Simulation summary

According to r²SCAN + SOC, BiAg<sub>3</sub>Y<sub>2</sub>Se<sub>6</sub> (space group C2/m) has a valence-band spin splitting of 0.00 meV, a valence-band spin-splitting constant of 0.00 eV Å, a conduction band spin-splitting energy of 0.00 meV and a SOC-induced spin-splitting parameter α (conduction band) of 0.00 eV Å. According to r²SCAN + SOC, GaZn<sub>3</sub>AgS<sub>5</sub> (space group P1) has a valence-band spin splitting of 0.00 meV and a conduction band spin-splitting energy of 0.00 meV. According to r²SCAN + SOC, TlLi<sub>3</sub>Cl<sub>6</sub> (space group R3) has a valence-band spin splitting of 36 meV and a conduction band spin-splitting energy of 0.00 meV. At the r²SCAN + SOC level, Sr<sub>4</sub>N<sub>2</sub>Se (space group Cmcm) shows a valence-band spin splitting of 0.00 meV, a valence-band spin-splitting constant of 0.00 eV Å, a conduction band spin-splitting energy of 0.00 meV and a SOC-induced spin-splitting parameter α (conduction band) of 0.00 eV Å. At the r²SCAN + SOC level, Sr2HgO2At2 (space group C2/m) shows a valence-band spin splitting of 0.00 meV, a valence-band spin-splitting constant of 0.00 eV Å, a conduction band spin-splitting energy of 0.00 meV and a SOC-induced spin-splitting parameter α (conduction band) of 0.00 eV Å. According to r²SCAN + SOC, Pb<sub>2</sub>C<sub>2</sub>O<sub>4</sub>Cl<sub>2</sub> (space group C2/m) has a valence-band spin splitting of 0.00 meV, a valence-band spin-splitting constant of 0.00 eV Å, a conduction band spin-splitting energy of 0.00 meV and a SOC-induced spin-splitting parameter α (conduction band) of 0.00 eV Å. According to r²SCAN + SOC, CsNa(BH4)2 (space group R-3m) has a valence-band spin splitting of 0.00 meV, a valence-band spin-splitting constant of 0.00 eV Å, a conduction band spin-splitting energy of 0.00 meV and a SOC-induced spin-splitting parameter α (conduction band) of 0.00 eV Å. At the r²SCAN + SOC level, AlCsF<sub>4</sub> (space group I4/mcm) shows a valence-band spin splitting of 0.00 meV, a valence-band spin-splitting constant of 0.00 eV Å, a conduction band spin-splitting energy of 0.00 meV and a SOC-induced spin-splitting parameter α (conduction band) of 0.00 eV Å. According to r²SCAN + SOC, CaSr<sub>3</sub>Po<sub>4</sub> (space group Cmmm) has a valence-band spin splitting of 0.00 meV, a valence-band spin-splitting constant of 0.00 eV Å, a conduction band spin-splitting energy of 0.00 meV and a SOC-induced spin-splitting parameter α (conduction band) of 0.00 eV Å. At the r²SCAN + SOC level, K3AsO3Se (space group P21/m) shows a valence-band spin splitting of 0.00 meV, a valence-band spin-splitting constant of 0.00 eV Å, a conduction band spin-splitting energy of 0.00 meV and a SOC-induced spin-splitting parameter α (conduction band) of 0.00 eV Å. At the r²SCAN + SOC level, C<sub>4</sub>H<sub>4</sub>ON<sub>2</sub>S (space group P-1) shows a valence-band spin splitting of 0.00 meV, a valence-band spin-splitting constant of 0.00 eV Å, a conduction band spin-splitting energy of 0.00 meV and a SOC-induced spin-splitting parameter α (conduction band) of 0.00 eV Å. At the r²SCAN + SOC level, C<sub>8</sub>H<sub>18</sub>N<sub>2</sub>NiP<sub>2</sub>S<sub>2</sub> (space group P2<sub>1</sub>/c) shows a valence-band spin splitting of 0.00 meV, a valence-band spin-splitting constant of 0.00 eV Å, a conduction band spin-splitting energy of 0.00 meV and a SOC-induced spin-splitting parameter α (conduction band) of 0.00 eV Å. According to r²SCAN + SOC, Li3Ba2NbN4 (space group C2/c) has a valence-band spin splitting of 0.00 meV, a valence-band spin-splitting constant of 0.00 eV Å, a conduction band spin-splitting energy of 0.00 meV and a SOC-induced spin-splitting parameter α (conduction band) of 0.00 eV Å. According to r²SCAN + SOC, AuCl5 (space group Cmcm) has a valence-band spin splitting of 0.00 meV, a valence-band spin-splitting constant of 0.00 eV Å, a conduction band spin-splitting energy of 0.00 meV and a SOC-induced spin-splitting parameter α (conduction band) of 0.00 eV Å. According to r²SCAN + SOC, Nb<sub>2</sub>TiBi<sub>2</sub>PbSrO<sub>12</sub> (space group I4mm) has a valence-band spin splitting of 0.00 meV and a conduction band spin-splitting energy of 0.00 meV. According to r²SCAN + SOC, CsI2 (space group C2/m) has a valence-band spin splitting of 0.00 meV, a valence-band spin-splitting constant of 0.00 eV Å, a conduction band spin-splitting energy of 0.00 meV and a SOC-induced spin-splitting parameter α (conduction band) of 0.00 eV Å. At the r²SCAN + SOC level, BaAlSiH (space group P3m1) shows a valence-band spin splitting of 14 meV and a conduction band spin-splitting energy of 13 meV. At the r²SCAN + SOC level, Rb<sub>2</sub>SrTe<sub>2</sub>O<sub>6</sub> (space group R-3m) shows a valence-band spin splitting of 0.00 meV, a valence-band spin-splitting constant of 0.00 eV Å, a conduction band spin-splitting energy of 0.00 meV and a SOC-induced spin-splitting parameter α (conduction band) of 0.00 eV Å. According to r²SCAN + SOC, Bi<sub>2</sub>TeSCl<sub>2</sub> (space group P3m1) has a valence-band spin splitting of 76 meV, a conduction band spin-splitting energy of 270 meV and a SOC-induced spin-splitting parameter α (conduction band) of 1.7 eV Å. According to r²SCAN + SOC, NbBr3F6 (space group P-1) has a valence-band spin splitting of 0.00 meV, a valence-band spin-splitting constant of 0.00 eV Å, a conduction band spin-splitting energy of 0.00 meV and a SOC-induced spin-splitting parameter α (conduction band) of 0.00 eV Å. According to r²SCAN + SOC, AgCdInS3 (space group Cm) has a valence-band spin splitting of 2 meV, a valence-band spin-splitting constant of 0.17 eV Å, a conduction band spin-splitting energy of 0.00 meV and a SOC-induced spin-splitting parameter α (conduction band) of 0.07 eV Å. At the r²SCAN + SOC level, TaPCl10 (space group P-1) shows a valence-band spin splitting of 0.00 meV, a valence-band spin-splitting constant of 0.00 eV Å, a conduction band spin-splitting energy of 0.00 meV and a SOC-induced spin-splitting parameter α (conduction band) of 0.00 eV Å. At the r²SCAN + SOC level, Na6O(AsO4)I (space group F-43m) shows a valence-band spin splitting of 22 meV and a conduction band spin-splitting energy of 0.00 meV. According to r²SCAN + SOC, In<sub>2</sub>(N<sub>2</sub>H<sub>6</sub>)F<sub>8</sub>·2H<sub>2</sub>O (space group P-1) has a valence-band spin splitting of 0.00 meV, a valence-band spin-splitting constant of 0.00 eV Å, a conduction band spin-splitting energy of 0.00 meV and a SOC-induced spin-splitting parameter α (conduction band) of 0.00 eV Å. According to r²SCAN + SOC, Cs2HgBr3Cl (space group Immm) has a valence-band spin splitting of 0.00 meV, a valence-band spin-splitting constant of 0.00 eV Å, a conduction band spin-splitting energy of 0.00 meV and a SOC-induced spin-splitting parameter α (conduction band) of 0.00 eV Å. At the r²SCAN + SOC level, Sr<sub>4</sub>GeI<sub>4</sub> (space group C2/m) shows a valence-band spin splitting of 0.00 meV, a valence-band spin-splitting constant of 0.00 eV Å, a conduction band spin-splitting energy of 0.00 meV and a SOC-induced spin-splitting parameter α (conduction band) of 0.00 eV Å. At the r²SCAN + SOC level, GaAgFr<sub>2</sub>Cl<sub>6</sub> (space group Fm-3m) shows a valence-band spin splitting of 0.00 meV, a valence-band spin-splitting constant of 0.00 eV Å, a conduction band spin-splitting energy of 0.00 meV and a SOC-induced spin-splitting parameter α (conduction band) of 0.00 eV Å. According to r²SCAN + SOC, C<sub>14</sub>H<sub>14</sub>CdCl<sub>2</sub>N<sub>2</sub>O<sub>4</sub> (space group P-1) has a valence-band spin splitting of 0.00 meV, a valence-band spin-splitting constant of 0.00 eV Å, a conduction band spin-splitting energy of 0.00 meV and a SOC-induced spin-splitting parameter α (conduction band) of 0.00 eV Å. According to r²SCAN + SOC, PbGa2S4 (space group Fddd) has a valence-band spin splitting of 0.00 meV, a valence-band spin-splitting constant of 0.00 eV Å, a conduction band spin-splitting energy of 0.00 meV and a SOC-induced spin-splitting parameter α (conduction band) of 0.00 eV Å. At the r²SCAN + SOC level, IrF<sub>3</sub> (space group C2/m) shows a valence-band spin splitting of 0.00 meV, a valence-band spin-splitting constant of 0.00 eV Å, a conduction band spin-splitting energy of 0.00 meV and a SOC-induced spin-splitting parameter α (conduction band) of 0.00 eV Å. According to r²SCAN + SOC, InAuMg<sub>2</sub>Se<sub>4</sub> (space group I-42m) has a valence-band spin splitting of 8 meV, a conduction band spin-splitting energy of 0.00 meV and a SOC-induced spin-splitting parameter α (conduction band) of 0.28 eV Å. At the r²SCAN + SOC level, V<sub>2</sub>AgO<sub>6</sub>H (space group C2/c) shows a valence-band spin splitting of 0.00 meV, a valence-band spin-splitting constant of 0.00 eV Å, a conduction band spin-splitting energy of 0.00 meV and a SOC-induced spin-splitting parameter α (conduction band) of 0.00 eV Å.